Q: What does r2SCAN on r2SCAN+rVV10 geometries give for a Hf atom (in C6H18HfN3; bonded to 3 N, and to O of the surface) of the adsorbed product of the step O-H* + Hf(NMe2)4 → O-Hf(NMe2)3* + HNMe2 on GaAs(110), with one OH on each top Ga and one H on each top As (coverage 0.74 per nm²) (remark: the surface is metastable, as it has a lower form; the product may have lower forms)?
A: The ground-state q$_{Bader}$(Hf) is 2.36 e, the Bader atomic charge q(Hf) in the core-hole final state, hole charge counted is 2.40 e and the screening electrons gained by the adsorbate with the core hole (Bader count, which overstates charge transfer) is 0.26.

Q: What does DFT-r2SCAN give for a Hf atom (bonded to 5 O at 2.02 to 2.81 Å and 1 N at 2.15 Å; 2.3 Å into the amorphous HfO2 from the electrode's outer plane) in a stack of amorphous HfO2 between TaN(001) electrodes (remark: one small model of the interface)?
A: The q$_{Bader}$(Hf) in the ground state is 2.23 e and the electron gain Δn at the core-hole site (bands within ~1 eV of E$_{F}$) is 0.58.

Q: What does r2SCAN on r2SCAN+rVV10 geometries give for a Hf atom (in C6H18HfN3; bonded to 3 N, and to 2 O of the surface) of the adsorbed product of the step O-H* + Hf(NMe2)4 → O-Hf(NMe2)3* + HNMe2 on am-HfO$_{2}$ with a surface OH concentration of 6.7 per nm² (coverage 0.84 per nm²) (remark: one small patch, and a learned potential made the glass; the product may have lower forms)?
A: The ground-state q$_{Bader}$(Hf) is 2.44 e, the Bader atomic charge q(Hf) in the core-hole final state, hole charge counted is 2.50 e and the screening electrons gained by the adsorbate with the core hole (Bader count, which overstates charge transfer) is 0.36.

Q: What does DFT-r2SCAN give for a C$_\text{O}$-C$_\text{O}$ pair in ordered Hf$_{0.5}$Zr$_{0.5}$O$_{2}$ in Pc (polar orthorhombic phase, Hf and Zr in alternate (001) planes, charge 0, on the O site with 2 Hf at 2.12 to 2.24 Å and 2 Zr at 2.15 to 2.26 Å and the O site with 2 Hf at 2.13 to 2.25 Å and 2 Zr at 2.13 to 2.26 Å)?
A: The Bader charge of one Hf atom 5.2 Å from the defect center is 2.65 e and the Bader charge of one Zr atom 5.4 Å from the defect center is 2.67 e.

Task: estimate the r2SCAN on r2SCAN+rVV10 geometries result for a Hf atom (in C6H18HfN3; bonded to 3 N, and to Si of the surface) of the adsorbed product of the step Si-H* + Hf(NMe2)4 → Si-Hf(NMe2)3* + HNMe2 on H/Si$_{0.5}$Ge$_{0.5}$(100)-(2×1) with two H per dimer, one on each atom (coverage 0.82 per nm²) (remark: one random arrangement of the alloy; the product may have lower forms).
Answer: ground-state q$_{Bader}$(Hf) 2.15 e, Bader atomic charge q(Hf) in the core-hole final state, hole charge counted 1.99 e and screening electrons gained by the adsorbate with the core hole (Bader count, which overstates charge transfer) 0.45

Task: estimate the DFT-r2SCAN result for a Hf atom (bonded to 7 O at 2.08 to 2.83 Å; 2.3 Å from the defect's centre; 3.0 Å into the amorphous HfO2 from the electrode's outer plane) at an O vacancy (4.3 Å into the amorphous HfO2 from the electrode's outer plane) in a stack of amorphous HfO2 between TiN(001) electrodes (remark: one small model of the interface; the stack has a lower, rebuilt form).
Answer: q$_{Bader}$(Hf) in the ground state 2.47 e and electron gain Δn at the core-hole site (bands within ~1 eV of E$_{F}$) 0.48

Q: What does r2SCAN on r2SCAN+rVV10 geometries give for a Hf atom (in Cl3Hf; bonded to 3 Cl, and to 3 O of the surface) of the adsorbed product of the step O-H* + HfCl4 → O-HfCl3* + HCl on Si(111) with a full monolayer of OH in on-top sites (coverage 0.87 per nm²) (remark: an idealized termination; the product may have lower forms; less sure, as electrons probably drifted into a level that the hole pulls down)?
A: The Bader atomic charge q(Hf) in the core-hole final state, hole charge counted is 2.54 e and the screening electrons gained by the adsorbate with the core hole (Bader count, which overstates charge transfer) is 0.43.

Task: estimate the DFT-r2SCAN result for Hf on Ta's site in amorphous Ta36Si14N50 (mean over sites) (remark: a learned potential made the glass).
Answer: Bader charge on the Hf atom 2.08 e, atoms-in-molecules (AIM) volume of Hf 11.0 Å3, local magnetic moment of Hf 0.1 μB and nearest-neighbour distance from Hf 2.06 Å

Task: estimate the DFT-r2SCAN result for a Hf atom (bonded to 5 O at 2.02 to 2.19 Å and 2 Pt at 2.63 to 3.39 Å; 2.3 Å into the amorphous HfO2 from the electrode's outer plane) in a stack of HfO$_{2}$ (amorphous) between the (111) faces of two platinum electrodes (remark: one small model of the interface; the stack has a lower, rebuilt form).
Answer: q$_{Bader}$(Hf) in the ground state 2.54 e and electron gain Δn at the core-hole site (bands within ~1 eV of E$_{F}$) 0.11

Q: What does DFT-r2SCAN give for cleavage through a sheet of Hf on Al sites in the (111) plane of Al in Fm-3m (3.63 Hf per nm² or 1 per 4 primitive cells of the plane, neutral cell, cut between atomic planes 2.30 Å apart, with Hf on the relaxed surface after cleaving)?
A: The Bader charge on Hf is 0.72 e, the d$_{min}$(Hf-Al) is 2.805 Å and the Hf height above the topmost host atom is -0.26 Å.

Task: estimate the r2SCAN+rVV10 result for one Hf atom on free-standing graphene with a six-atom hole (one ring) (where it lands).
Answer: Bader charge on the Hf atom 2.21 e, Hirshfeld moment on Hf 0.08 μB, total spin moment M$_{tot}$ 1.07 μB and shortest Hf–C interatomic distance 2.26 Å

Q: What does r2SCAN on r2SCAN+rVV10 geometries give for a Hf atom (bonded to 4 N) of intact adsorbed Hf(NMe2)4 on clean W(110) (coverage 0.88 per nm²) (remark: at best metastable, as a reacted form is lower)?
A: The ground-state q$_{Bader}$(Hf) is 2.14 e, the Bader atomic charge q(Hf) in the core-hole final state, hole charge counted is 1.85 e and the screening electrons gained by the adsorbate with the core hole (Bader count, which overstates charge transfer) is 1.08.